First-principles data

PBE+D3 run on Na5Cl3Br2(100) surface in C2/m, monoclinic, 9.1 Å film finished: IP = 6.39 eV
DFT (PBEsol) run on PtCoO2 in R-3m finished: mean atomic volume = 10.1 A^3/atom
DFT (PBEsol) run on HfTaNbC3(010) surface in Imm2, orthorhombic, 9.0 Å film finished: specific surface energy = 1.75 J/m2
PET-OMat-S (machine-learned potential) run on MgHg2ZnTe4 in I-4, tetragonal finished: ΔEf = -0.41 eV per atom
DFT (PBE) run on AgCuZn3 in P3m1 finished: electronic DOS in a window of about ±0.2 eV centered on the Fermi energy = 0.346 states/eV per atom
MACE-MPA-0+D3(BJ) (machine-learned potential) run on zinc-blende InP in F-43m, cubic, mercury at the indium position, 1 in 16 finished: substitution energy = 0.77 eV
DFT (PBEsol) run on MgZnO2 in R-3m, rhombohedral, neutral zinc on the magnesium site, 28-atom cell, from the pure elements finished: formation enthalpy = 2.89 eV
DFT (PBEsol) run on InGa2Sb3 in Imm2, orthorhombic finished: ΔEf = -0.10 eV per atom
r2SCAN meta-GGA run on C40 MoSi2 finished: unit cell dimension a = 4.588 Å, unit-cell edge length c = 6.579 Å; vs measured: a = 4.596, c = 6.55 Å (CrSi2 type, hexagonal, 300 K)
r2SCAN meta-GGA run on CuPt-ordered In2PAs in R3m, rhombohedral, neutral indium on the phosphorus site, 28-atom cell, from the pure elements finished: formation enthalpy = 2.57 eV
r2SCAN meta-GGA run on ZrSiC2 in P63mc, hexagonal finished: calculated bandgap energy = 1.12 eV
DFT (PBE) run on IrNiSi2 in Pmn21, orthorhombic finished: mean atomic volume = 13.5 A^3/atom
HSE06+D3(BJ) run on chalcopyrite CdGeAs2(110) surface, 6.3 Å film finished: electron affinity = 4.50 eV
SevenNet-0 (machine-learned potential) run on TiSnSi2O8 in Pm, monoclinic finished: mean atomic volume = 9.8 A^3/atom
r2SCAN meta-GGA run on InAlSbAs in P3m1 finished: unit cell dimension a = 4.316 Å, unit-cell edge length c = 21.47 Å
DFT-LDA run on Al2Ga2SbAs3 in Cmm2 finished: mean atomic volume = 23.7 A^3/atom